Calculated properties

PBEsol gives ordered W0.5Mo0.5O3 (P21, #4) (-3% uniaxial strain along [010]) a mean atomic volume of 13.6 Å3/atom.
GW (G0W0 from PBE) predicts that Sr2HfPbO6 (Fm-3m, #225) has a computed band gap of 3.70 eV.
PBE+D3(BJ) gives ZnPb3O4 (P4mm, #99) (-0.5% uniaxial strain along [100]) a lowest zone-center optical phonon frequency (negative if imaginary) of 28.34 cm⁻¹, a mean clamped-ion dielectric constant of 6.334 and a n_∞ (orientational average) of 2.517.
PBEsol predicts that LiNiO2 (P4/mmm, #123) has a ρ_calc of 5.265 g/cc, a mean nearest-neighbour (NN) spacing of 1.897 angstrom, a unit-cell edge length a of 2.849 angstrom, a lattice constant c of 3.794 angstrom and a mean distance between the nickel site and the 6 closest atoms of 1.975 angstrom. Measurements on LiNiO2 (R-3m) find a density of 4.78 g/cm³.
PBE predicts that Li6F5Br (P2/m, #10) (at 2 GPa) has a computed smallest direct gap of 3.427 eV.
HSE06@PBE predicts that GeSi2O6 (C222, #21) (-0.5% biaxial strain in the (001) plane) has a computed smallest direct gap of 6.758 eV.
PBEsol gives InGaO3 (Cm, #8) a unit-cell edge length a of 12.52 angstrom, a length of lattice vector b of 3.230 angstrom, a lattice constant c of 6.025 angstrom, a ρ_calc of 6.417 g/cc, a mean nearest-neighbour (NN) spacing of 1.944 angstrom and a conventional-cell β of 98.96 deg.
MACE-MPA-0 (machine-learned potential) gives NaMg14Nb (P-6m2, #187) a formation enthalpy of 0.10 eV per atom.
BLYP predicts that HfSiO4 (I41md, #109) (at 15 GPa) has a directional harmonic mean hole mass ⟨1/m_h*⟩⁻¹ of 1.751 m₀.
LDA gives SrAl4 (I4/mmm, #139) (-0.8% biaxial strain in the (100) plane) a density of states within about 0.2 eV of the Fermi energy of 0.252 states/eV per atom, an energy difference ΔE with respect to the unstrained lattice of 0.924 meV/atom and an average in-plane stress (σ_xx + σ_yy)/2 (tensile > 0) of -0.866 GPa.
PBEsol predicts that Sn2GeSe3 (P-3m1, #164) (-3% biaxial strain in the (10-10) plane) has a mean atomic volume of 23.9 Å3/atom.
PBE gives ordered Hf0.5Zr0.5O2 (I41/a, #88) (+0.8% uniaxial strain along [001]) an energy difference ΔE with respect to the unstrained lattice of 0.482 meV/atom and a uniaxial normal stress (compression negative) of 1.928 GPa.
LDA gives HfWN2 (P-6m2) a lowest zone-center optical phonon frequency (negative if imaginary) of 138.1 cm⁻¹.
r²SCAN gives an isolated sheet of Bi3SbTe6 (-2.4% biaxial strain in its plane) an ionization potential (IP) of 5.11 eV.
GFN1-xTB (tight binding) predicts that ordered In0.5Ga0.5N (P-4m2, #115) (+5.4% shear strain between [110] and [001]) has a lowest zone-center optical phonon frequency (negative if imaginary) of 102.8 cm⁻¹.
PBE predicts that an isolated sheet of AlGa2Sb3Se9 (remark: doubtful) has an E_vac − E_CBM of 5.01 eV.
PBEsol gives Ba2ZrPbO6 (P4/mmm, #123) a unit-cell edge length a of 4.242 angstrom, a lattice constant c of 8.440 angstrom, a ρ_calc of 7.316 g/cc and a mean nearest-neighbour (NN) spacing of 2.275 angstrom.
RPBE+D3+SOC predicts that AgAlO2 (R3m, #160) (at 1.5 GPa) (remark: doubtful) has a directional harmonic mean hole mass ⟨1/m_h*⟩⁻¹ of 1.422 m₀.
r²SCAN predicts that Mg3SeTe2 (Imm2, #44) has a mean atomic volume of 31.0 Å3/atom.
PBE0@PBE predicts that HfSnSi2O8 (P2) (+2% biaxial strain in the (010) plane, other dimensions held) has a computed band gap of 5.48 eV.
PBEsol gives La4MnFe3Si4 (P-4m2, #115) (+1.5% biaxial strain in the (110) plane) a unit-cell edge length a of 4.080 angstrom, a lattice constant c of 14.24 angstrom, a ρ_calc of 6.240 g/cc, a mean nearest-neighbour (NN) spacing of 2.553 angstrom, a shortest Fe–neighbor distance in the first coordination shell of 2.318 angstrom and a d_max from Fe to its first coordination shell of 2.338 angstrom.
PBEsol predicts that Cd8SSe7 (Pm) (+6.75% shear strain between [100] and [001]) has a computed smallest direct gap of 0.486 eV.
PBE gives a sheet of WSe2 (+2% biaxial strain in its plane) an energy difference ΔE with respect to the unstrained lattice of 10.60 meV/atom and a mean in-plane stress (σ_xx + σ_yy)/2 (negative in compression) of 2.616 N/m.
PBE+D3(BJ) gives ZrSe2 (P63/mmc, #194) a mean atomic volume of 24.4 Å3/atom.
PBE gives GaInBN3 (P3m1, #156) a mean atomic volume of 11.2 Å3/atom.
MACE-MPA-0 (machine-learned potential) gives C13Si3 (P3m1, #156) (remark: without LO-TO splitting) a maximum zone-center phonon frequency (no LO-TO splitting) of 1179 cm⁻¹.
WC gives LiLaSb2 (P4/nmm, #129) (remark: doubtful) a density of states within about 0.2 eV of the Fermi energy of 0.240 states/eV per atom.
r²SCAN gives Cr2MnSb3 (P-3m1) (-1% biaxial strain in the (0001) plane) a density of states within about 0.4 eV of the Fermi energy of 0.434 states/eV per atom, a degree of spin polarisation around E_F of 23.88 % and a maximum local spin moment of 3.451 μB.
PBEsol predicts that CsRbYTlCl6 (F-43m) has a CBM effective mass of 0.70 m₀.
PBEsol gives ordered In1.5Ga1.5N2Sb (Cm, #8) (+3% biaxial strain in the (100) plane) an average in-plane stress (σ_xx + σ_yy)/2 (tensile > 0) of 3.222 GPa.
PBE gives HfZrTiSiO8 (P2, #3) (-1% biaxial strain in the (100) plane) (remark: doubtful) a directional harmonic mean hole mass ⟨1/m_h*⟩⁻¹ of 2.757 m₀.
LDA gives rock-salt ZrC (Fm-3m, #225) a formation enthalpy of -0.96 eV per atom. Experimentally, it has a formation enthalpy of -47 kcal/mol (single crystal, 298.15 K).